DFT results

Ir5Ni [P4/mmm] / r²SCAN / average volume per atom: 13.6 Å^3/atom